DFT results

H loss from adsorbed HCOOH to give COOH* and H* on Ru(0001) after preadsorption of 1.9 C5H5 per nm², 1.59 nm² surface supercell; RPBE//rev-vdW-DF2 (remark: any barrier to entering the layer is left out); energy of the transition state relative to the gas-phase reactant: 0.62 eV
the reaction N2H4* → 2 NH2* on Ir(211) precovered with 1.6 (Cp) per nm², 1.82 nm² cell; rev-vdW-DF2 (remark: this method missed its lab check on clean surfaces' barriers; any barrier to entering the layer is left out); energy of the transition state relative to the gas-phase reactant: -1.44 eV
reaction SiH3N(CH3)2* → N(CH3)2* + SiH3* on Si-terminated MnP-type RhSi(011) (axes b < a < c) precovered with 7.6 Cl per nm², 1.58 nm² surface supercell; optB88-vdW//rev-vdW-DF2 (remark: the same calculation in rev-vdW-DF2 missed its lab check on clean surfaces' barriers; any barrier to entering the layer is left out); energy of the transition state relative to the gas-phase reactant: -0.33 eV
Mo(acac)3* -> Mo(acac)2* + acac* on Mo(110), CH3 precoverage 4.6 per nm², 1.75 nm² cell, acac: acetylacetonate; r2SCAN+rVV10//rev-vdW-DF2 (remark: the same calculation in rev-vdW-DF2 missed its lab check on clean surfaces' barriers; any barrier to entering the layer is left out); energy of the transition state relative to the gas-phase reactant: -1.97 eV
Cl loss from SiH2Cl2* to give SiH2Cl* and Cl* on the Si-terminated (110) facet of Mo3Si already carrying 17.7 Mo adatoms per nm², 1.35 nm² surface supercell; r2SCAN+rVV10//rev-vdW-DF2 (remark: the same calculation in rev-vdW-DF2 missed its lab check on clean surfaces' barriers; a reactant or product has no intact minimum; further bonds break past the saddle); energy of the transition state relative to the gas-phase reactant: -1.34 eV
reaction AlH3(N(CH3)3)* → AlH3* + N(CH3)3* on Al-terminated Al3Ta(110) precovered with 17.9 Ta per nm², 1.4 nm² surface supercell; optB88-vdW//rev-vdW-DF2 (remark: the same calculation in rev-vdW-DF2 missed its lab check on clean surfaces' barriers; further bonds break past the saddle); energy of the transition state relative to the gas-phase reactant: -3.12 eV; energy of the transition state less that on the clean surface, both relative to the gas: -2.14 eV
SiCl4* dissociation to SiCl3* + Cl* on the (111) face of Si-terminated CoSi2 carrying 6.3 CH2CHCH2 per nm², 1.12 nm² surface supercell; r2SCAN+rVV10//rev-vdW-DF2 (remark: the same calculation in rev-vdW-DF2 missed its lab check on clean surfaces' barriers; the barrier may be too high, as the path starts above the reactants' lowest state; the surface itself rearranges; the layer rearranges into a higher form than its reference, and a lower one may exist; the search may have missed a lower arrangement of the layer; the barrier may be too low, as DFT didn't follow the whole path); energy of the transition state relative to the gas-phase reactant: 2.18 eV
the reaction Si2H6* → 2 SiH3* on Ni-terminated δ-Ni2Si(100) (axes b < a < c) precovered with 13.4 Si per nm², 1.05 nm² cell; RPBE//rev-vdW-DF2; energy of the transition state relative to the gas-phase reactant: 1.44 eV
Cl loss from AlCl3* to give AlCl2* and Cl* on the Al-terminated (100) facet of RuAl already carrying 13.0 F adatoms per nm², 1.07 nm² surface supercell; optB88-vdW//rev-vdW-DF2 (remark: the same calculation in rev-vdW-DF2 missed its lab check on clean surfaces' barriers; the barrier may be too high, as the path starts above the reactants' lowest state; the saddle has no imaginary mode on a rigid slab; the surface itself rearranges; the layer rearranges into a higher form than its reference, and a lower one may exist; any barrier to entering the layer is left out); energy of the transition state relative to the gas-phase reactant: -1.24 eV
the reaction Cu(dmap)2* → Cu(dmap)* + dmap* on Al-terminated θ-CuAl2(001) precovered with 16.4 H per nm², 1.83 nm² cell, dmap: 1-dimethylamino-2-propoxide; r2SCAN+rVV10//rev-vdW-DF2 (remark: the same calculation in rev-vdW-DF2 missed its lab check on clean surfaces' barriers; the surface itself rearranges; the layer rearranges into a higher form than its reference, and a lower one may exist; may include a further rebuilding of the surface); energy of the transition state relative to the gas-phase reactant: -3.81 eV
Cl loss from SiHCl3* to give SiHCl2* and Cl* on the Si-terminated (10-12) facet of TaSi2 already carrying 17.7 Ta adatoms per nm², 1.53 nm² surface supercell; r2SCAN+rVV10//rev-vdW-DF2 (remark: the same calculation in rev-vdW-DF2 missed its lab check on clean surfaces' barriers; the layer has a lower arrangement that the search missed; the saddle is mainly another motion than the bond's breaking; further bonds break past the saddle); energy of the transition state relative to the gas-phase reactant: -1.03 eV
the reaction MoOCl4* → MoCl4* + O* on Si-terminated tetragonal MoSi2(112) precovered with 7.3 H per nm², 1.24 nm² cell; optB88-vdW//rev-vdW-DF2 (remark: the same calculation in rev-vdW-DF2 missed its lab check on clean surfaces' barriers; the barrier may be too high, as the path starts above the reactants' lowest state; the surface itself rearranges; the layer rearranges into a higher form than its reference, and a lower one may exist; any barrier to entering the layer is left out); energy of the transition state relative to the gas-phase reactant: -1.20 eV
AlH(CH3)2* → Al(CH3)2* + H* on Cl-precovered Al/Ni-terminated NiAl(110) (7.5 Cl/nm²), 0.94 nm² surface supercell; RPBE//rev-vdW-DF2 (remark: the saddle has no imaginary mode on a rigid slab; the saddle is mainly another motion than the bond's breaking); energy of the transition state relative to the gas-phase reactant: -0.33 eV; energy of the transition state less that on the clean surface, both relative to the gas: 0.68 eV
H loss from SiH2I2* to give SiHI2* and H* on the Si-terminated (10-12) facet of NbSi2 already carrying 16.3 F adatoms per nm², 1.53 nm² surface supercell; RPBE//rev-vdW-DF2 (remark: the layer has a lower arrangement that the search missed; the surface itself rearranges; the layer rearranges into a higher form than its reference, and a lower one may exist; may include a further rebuilding of the surface; only an estimate, as no saddle converged); energy of the transition state relative to the gas-phase reactant: 2.81 eV
Al(CH3)2Cl* → Al(CH3)2* + Cl* on Al-precovered Al/Sc-terminated Al3Sc(111) (16.4 Al/nm²), 1.16 nm² surface supercell; RPBE//rev-vdW-DF2 (remark: the surface itself rearranges); energy of the transition state relative to the gas-phase reactant: -0.27 eV
SiCl4* dissociation to SiCl3* + Cl* on the (111) face of Si-terminated NiSi2 carrying 1.7 PF3 per nm², 1.15 nm² surface supercell; rev-vdW-DF2 (remark: this method missed its lab check on clean surfaces' barriers; any barrier to entering the layer is left out; only an estimate, as no saddle converged); energy of the transition state relative to the gas-phase reactant: 0.01 eV
SiI3N(C(CH3)(NCH(CH3)2))(CH(CH3)2)* → SiI2N(C(CH3)(NCH(CH3)2))(CH(CH3)2)* + I* on Ni/Si-terminated NiSi(010) (axes b < a < c); optB88-vdW//rev-vdW-DF2 (remark: the same calculation in rev-vdW-DF2 missed its lab check; the surface itself rearranges); energy of the transition state relative to the gas-phase reactant: -0.74 eV
reaction Ru(chd)(CO)3* → Ru(chd)(CO)2* + CO* on Ru/Si-terminated CsCl-type RuSi(110), chd: 1,3-cyclohexadiene; RPBE//rev-vdW-DF2; energy of the transition state relative to the gas-phase reactant: 0.50 eV
elementary step SiH2I2* → SiH2I* + I* on the Ir-precovered (19.1 per nm²) Si-terminated IrSi(011) surface, axes b < a < c, 1.57 nm² surface supercell; optB88-vdW//rev-vdW-DF2 (remark: the same calculation in rev-vdW-DF2 missed its lab check on clean surfaces' barriers; the surface itself rearranges; the saddle is mainly another motion than the bond's breaking); energy of the transition state relative to the gas-phase reactant: -1.26 eV
surface reaction RhCl(PF3)2(ads) → RhCl(PF3)(ads) + PF3(ads) on CH3-covered Rh(111) (6.4 CH3 per nm²), 1.57 nm² surface supercell; r2SCAN+rVV10//rev-vdW-DF2 (remark: the same calculation in rev-vdW-DF2 missed its lab check on clean surfaces' barriers; the barrier may be too high, as the path starts above the reactants' lowest state; any barrier to entering the layer is left out; the slab's lower magnetic state isn't used); energy of the transition state relative to the gas-phase reactant: -2.32 eV